Calculations on a (111)-oriented L12 Ag$_3$Au surface (Pm$\bar{3}$m, No. 221) with the study of adsorption in the RPA (on RPBE's orbitals and structures) yield an energy of CO on one atom less that at its best other site, in the RPA of -0.03 eV. Calculations on LiMnO$_2$ (lithium manganese(III) oxide) (Pmmn, No. 59) with r2SCAN+U yield a computed least direct gap of 1.96 eV.